DFT results

An S atom (bonded to 3 Mo at 2.36 to 2.37 Å; 0.7 Å from the defect's centre; 1.7 Å into the monolayer MoS2 from the interface) at an S vacancy (charge -1; spin moment 1 μB; 1.5 Å into the monolayer MoS2 from the interface) in a stack of amorphous SiO₂ on single-layer MoS₂ was studied in PBEsol ΔSCF on HSE06+D3(BJ) geometries (remark: atoms' shifts narrowly missed their lab check; one small model of the interface; includes a wider rearrangement of the stack; atoms move off their sites), where its contribution of initial-state effects to the sulfur 2p XPS shift compared with the same atom without the defect equals -0.48 eV and its final-state component of the S 2p CLS vs. the same atom in the defect-free cell equals 0.11 eV.